Simulation summary

Q: What does RPBE ΔSCF on r2SCAN+rVV10 geometries give for a surface Ru atom (bonded to 6 Al and 4 Ru, and to F and B of the adsorbate; 0.1 Å above the adsorbate-free surface's top heavy atom; one of 2 alike) beside intact adsorbed BF3 on bare RuAl(110) surface (coverage 1.00 per nm²) (remark: its lab check passed, but had no case like this; its calibration, in a metal, may not carry over)?
A: The Fermi-referenced Ru 3d5/2 XPS binding energy calibrated to a single measured peak is 278.72 eV.

Task: estimate the PBE0-D3(BJ)//ωB97X-D3(BJ) result for the reaction TaClBr$_{3}$(g) + e⁻ → TaClBr$_{2}$(g) + Br⁻(g) (remark: not checked against measurements; a ground state's spin is unsure).
Answer: 0 K thermochemical threshold energy 0.57 eV

Q: What does HSE06 on r2SCAN geometries give for an In atom (neighbours O at 2.08, 2.10, 2.14, 2.19 and 2.20 Å; nearest metal In at 3.13 Å; 2.27 Å from the defect) at an O vacancy (charge +1; the missing O was bonded to 2 In and 1 Zn; nearest metals In at 2.1 Å, In at 2.3 Å, Zn at 2.3 Å, In at 3.0 Å and In at 3.2 Å) in amorphous In-Ga-Zn-O (In:Ga:Zn = 2:1:3) (remark: a learned potential made the glass; this form is never the stable one in HSE06)?
A: The local s spin magnetization inside the PAW sphere is 0.003 electrons, the α minus β p-electron population in the atom's PAW sphere is 0.004 electrons and the on-site d spin population (PAW sphere) is 0.004 electrons.

Q: What does transition-state theory on r2SCAN+rVV10 give for the reaction O-Hf(NEtMe)3* + H2O → O-Hf(NEtMe)2(OH)* + HNEtMe (co-reactant's ligand exchange; following O-H* + Hf(NEtMe)4 → O-Hf(NEtMe)3* + HNEtMe; the grafted Hf is bonded to two O and one OH of the surface) on monoclinic HfO$_{2}$(001) with a bridging hydroxyl coverage of 7.6 OH/nm² (1.06 nm² cell) (remark: this method missed its lab check on barriers; a higher saddle may lie on the way; the barrier may be largely the molecule's release from another site)?
A: The lg(r/s⁻¹) per free surface site, gas → TS, 1 Torr, 200 °C is 2.9, the lg(r/s⁻¹) per free surface site, gas → TS, 1 Torr, 300 °C is 2.7, the lg(r/s⁻¹) per free surface site, gas → TS, 1 Torr, 400 °C is 2.6, the log10(k/s⁻¹) from the adsorbed state at 100 °C is 1.7, the log10(k/s⁻¹) from the adsorbed state at 200 °C is 4.0 and the log10(k/s⁻¹) from the adsorbed state at 300 °C is 5.5.

Q: What does r2SCAN+rVV10 give for regular network Al-O bond near the interface of a-InGaZn$_{4}$O$_{7}$ with an a-Al$_{2}$O$_{3}$ overlayer (2.9 Å into the amorphous Al2O3 from interface 1, total charge 0, reaction: Al-O + H2 → Al-H + H-O) (remark: one path at one site in one model; not checked against measurements)?
A: The barrier height for the reverse reaction is 0.13 eV.

Q: What does PBE0-D3(BJ)/SMD//B3LYP-D4 give for the SiH$_{2}$(SiH$_{2}$)$_{3}$ + OH⁻ reaction in water (Si-Si cleavage at SiH$_{2}$-SiH$_{2}$, ring cluster model of a-Si) (3 further explicit waters, etchant at 1 mol/L, direct path with no adduct) (remark: this method missed its lab check)?
A: The Gibbs energy of activation at 25 °C taken as the largest increase from the reactants or any preceding minimum is 55.3 kJ/mol and the base-10 logarithm of the per-bond Eyring rate in s⁻¹ at 25 °C and an etchant concentration of 1 mol L⁻¹ is 3.1.

Task: estimate the CCSD(T)//ωB97X-D3(BJ) result for cleavage of the CH$_{3}$CHCH–H bond in gas-phase C$_{3}$H$_{6}$ (parent molecule: propene) (remark: not checked against measurements).
Answer: D_0 4.73 eV

Task: estimate the r2SCAN ΔSCF on r2SCAN+rVV10 geometries result for a C atom (bonded to 3 H and Al; one of 2 alike) of intact adsorbed AlMe2(OiPr) on amorphous Al$_{2}$O$_{3}$ with 7.2 OH groups/nm² (coverage 0.90 per nm²) (remark: not checked against measurements; one small patch, and a learned potential made the glass; the surface is metastable, as it has a lower form; a bond of the surface opens).
Answer: C 1s core-level shift (CLS) referenced to C coordinated by 3 H and Al in the free Al(CH3)2(OiPr) molecule -1.40 eV, initial-state part of the C 1s shift (relative to C bonded to 3 H and Al in gaseous AlMe2(OiPr)) -0.51 eV and final-state (screening) part of the C 1s shift (relative to C bonded to 3 H and Al in gaseous AlMe2(OiPr)) -0.89 eV

Task: estimate the r2SCAN+rVV10 result for orthorhombic Pca2_1 HfO$_{2}$ doped with Si on 3.12% of the cation sites, with uncompensated vacancies on 1.56% of the O sites (stress-free, one quasi-random Hf31SiO63 cell, uniform polarization reversal with the polar and spacer layers swapping roles).
Answer: mean displacement of the anion sublattice relative to the cation sublattice 0.528 Å and average effective charge carried by an anion during switching -1.95 e

Task: estimate the scalar-relativistic CCSD(T) result for the antimony–lanthanum neutral-atom pair in isolation (lowest electronic state found, relative to the separate atoms) (remark: not checked against measurements).
Answer: two-body interaction energy at 1.8 Å separation 16.46 eV, two-body interaction energy at 2 Å separation 6.278 eV, two-body interaction energy at 2.2 Å separation 1.124 eV, two-body interaction energy at 2.4 Å separation -1.454 eV and two-body interaction energy at 2.6 Å separation -2.490 eV

Task: estimate the harmonic transition-state theory on optB88-vdW//rev-vdW-DF2 result for H$_{2}$_ads → 2 H_ads on Ru(0001) (C$_{2}$H$_{5}$ precoverage = 3.9 nm⁻²) (1.02 nm² cell) (remark: the same calculation in rev-vdW-DF2 missed its lab check on clean surfaces' barriers).
Answer: log₁₀(k_−1/s⁻¹), reverse step, per site with θ = 1 for each reacting adsorbate, T = 300 °C 8.3 and log10 of the reactive uptake coefficient at 300 °C, excluding site blocking by the layer 0.0

Task: estimate the HSE06 hybrid DFT result for LuRhIn (space group Pnma, No. 62) (r2SCAN structure, axes b < a < c).
Answer: ballistic conductance per unit area across the (111) plane 0.504 ×10¹⁵ S/m²